Calculated properties

Compound, Space group, Case, Functional, Remark, Result
Cr2 Mn1 Se4, "P-1, no. 2", -1% biaxial strain in the (001) plane, LDA, -, largest spin moment on one atom 4.180 μB
InAlP2, P3m1, +3% biaxial strain in the (0001) plane, PET-MAD-S 1.6+D3(BJ) (machine-learned potential), -, mean lattice thermal conductivity at 300 K 34.96 W/(m K); lattice thermal conductivity across the c axis at 300 K 40.17 W/(m K); lattice thermal conductivity along the c axis at 300 K 24.53 W/(m K); mean lattice thermal conductivity at 300 K with a single isotope of each element 35.07 W/(m K)
Os1 Ti3, "Immm, no. 71", -, optB88-vdW, -, density of states within about 0.2 eV of the Fermi level 1.140 states/eV per atom; mean Fermi velocity 2.691 10⁵ m/s
C3 Mo1 Nb1 Zr2, "R3m, no. 160", on the lattice of Ta2NbMoC3, GGA-PBEsol, -, density of states within about 0.2 eV of the Fermi level 0.427 states/eV per atom
Cs1 La1 Te2, "R3m, no. 160", -1.2% uniaxial strain along [11-20], HSE, -, volume 44 Å³/atom
ordered Ba0.5Sr2.5SiO5, "Fmm2, no. 42", -1.2% biaxial strain in the (001) plane, HISS+SOC, -, computed smallest direct gap 6.103 eV
ordered Mg0.2Zn0.8S0.6Te0.4, "Imm2, no. 44", -, r²SCAN, -, volume 24 Å³/atom
F4 Pd1, "I4_1md, no. 109", -, r²SCAN, -, computed band gap 1.3 eV
ordered CsIn0.5Ga0.5H2, "Amm2, no. 38", -, r²SCAN, -, lowest optical phonon at the zone centre (negative if imaginary) 50.87 cm⁻¹
Cu1 In1 Ti2, "P4/mmm, no. 123", -, r2SCAN+SOC, -, "density of states within about 0.2 eV of the Fermi level 0.595 states/eV per atom; largest spin moment on one atom 0.869 μB; largest orbital moment on one atom, in size 0.013 μB"
P4 Ru1 Sn4, "P1, no. 1", -, GGA-PBEsol, -, mean electron mass 0.22 m_e
ordered ScAl0.25In0.75O3, "P-1, no. 2", -, HSE, -, mean distance from In to its 6 nearest neighbours 2.157 Å
F1 H2 Li3, "P-3m1, no. 164", -, GGA-PBEsol, -, elastic Debye temperature 917.2 K
Al1 C2 Hf1, "P4/mmm, no. 123", -, GGA-PBEsol, -, lowest optical phonon at the zone centre (negative if imaginary) 156.4 cm⁻¹
Mo3 S1 Se4 Te1, "Cm, no. 8", -, PET-OMat-S+D3(BJ) (machine-learned potential), -, energy of formation -0.7 eV/atom
Al1 Ga2 Pd1 Pt2 Ti3, "Amm2, no. 38", -, LDA, "doubtful: the average over energy may be far from the value at the Fermi level itself, and can even change the other way", density of states within about 0.2 eV of the Fermi level 0.649 states/eV per atom